First-principles data

Br₂KNa in #166 was studied in the Bethe-Salpeter equation (on r2SCAN's bands), where its lowest singlet exciton binding energy from the Bethe–Salpeter equation equals 0.784 eV, its energy offset ΔE of the lowest optically bright exciton from the lowest singlet state equals 0.000 meV and its offset above S1 of the lowest singlet exciton that is not optically dark equals 0.000 meV.
Within the Bethe-Salpeter equation (on r2SCAN's bands), F₆SnTi in #225 is found to have a lowest singlet exciton binding energy from the Bethe–Salpeter equation of 1.187 eV and a singlet–triplet energy gap ΔEST of 103.2 meV.
B₂H₂O₇P₂ in #15 (gap: G0W0) was studied in the Bethe-Salpeter equation (on r2SCAN's bands), where its lowest singlet exciton binding energy from the Bethe–Salpeter equation equals 1.481 eV, its energy offset ΔE of the lowest optically bright exciton from the lowest singlet state equals 28 meV, its offset above S1 of the lowest singlet exciton that is not optically dark equals 0.000 meV, its total oscillator strength f_tot of the first bright exciton equals 0.17 per nm³, its f_osc (first bright exciton, optimal polarization) equals 0.5 per nm³ and its singlet–triplet energy gap ΔEST equals 241.1 meV.
H₆LiMnSr₂ in #164 was studied in the Bethe-Salpeter equation (on r2SCAN's bands), where its lowest singlet exciton binding energy from the Bethe–Salpeter equation equals 1.101 eV, its offset above S1 of the lowest singlet exciton that is not optically dark equals 584 meV and its singlet–triplet energy gap ΔEST equals 410.4 meV.
ClCs₃O in #194 was studied in the Bethe-Salpeter equation (on r2SCAN's bands), where its lowest singlet exciton binding energy from the Bethe–Salpeter equation equals 0.562 eV and its singlet–triplet energy gap ΔEST equals 11.3 meV.
Within the Bethe-Salpeter equation (on r2SCAN's bands), CrVO4-type InPO4 in Cmcm (gap: G0W0) is found to have a lowest singlet exciton binding energy from the Bethe–Salpeter equation of 0.523 eV, an offset above S1 of the lowest singlet exciton that is not optically dark of 0.000 meV and a singlet–triplet energy gap ΔEST of 61.5 meV.
Ba₃O₉Si₂Sn in #15 (gap: G0W0) was studied in the Bethe-Salpeter equation (on r2SCAN's bands), where its lowest singlet exciton binding energy from the Bethe–Salpeter equation equals 1.229 eV, its energy offset ΔE of the lowest optically bright exciton from the lowest singlet state equals 154 meV, its offset above S1 of the lowest singlet exciton that is not optically dark equals 0.000 meV, its total oscillator strength f_tot of the first bright exciton equals 0.37 per nm³, its f_osc (first bright exciton, optimal polarization) equals 1.1 per nm³ and its singlet–triplet energy gap ΔEST equals 449.9 meV.
Within the Bethe-Salpeter equation (on r2SCAN's bands), Si(CN2)2 in Pn-3m is found to have a lowest singlet exciton binding energy from the Bethe–Salpeter equation of 2.242 eV, a splitting between the lowest singlet exciton and the first bright exciton of 815 meV and a singlet–triplet energy gap ΔEST of 383.8 meV.
Ba2LuSbO6 in Fm-3m (gap: HSE06) was studied in the Bethe-Salpeter equation (on r2SCAN's bands), where its lowest singlet exciton binding energy from the Bethe–Salpeter equation equals 0.395 eV, its energy offset ΔE of the lowest optically bright exciton from the lowest singlet state equals 280 meV, its total oscillator strength f_tot of the first bright exciton equals 2.98 per nm³, its f_osc (first bright exciton, optimal polarization) equals 3.0 per nm³ and its singlet–triplet energy gap ΔEST equals 191.6 meV.
HNaS in #160 was studied in the Bethe-Salpeter equation (on r2SCAN's bands), where its lowest singlet exciton binding energy from the Bethe–Salpeter equation equals 0.581 eV, its energy offset ΔE of the lowest optically bright exciton from the lowest singlet state equals 0.000 meV, its total oscillator strength f_tot of the first bright exciton equals 3.44 per nm³ and its f_osc (first bright exciton, optimal polarization) equals 5.2 per nm³.
Cl₆PtRb₂ in #225 was studied in the Bethe-Salpeter equation (on r2SCAN's bands), where its lowest singlet exciton binding energy from the Bethe–Salpeter equation equals 1.718 eV and its singlet–triplet energy gap ΔEST equals 332.9 meV.
CMgN₂ in #166 was studied in the Bethe-Salpeter equation (on r2SCAN's bands), where its lowest singlet exciton binding energy from the Bethe–Salpeter equation equals 1.929 eV and its singlet–triplet energy gap ΔEST equals 434.7 meV.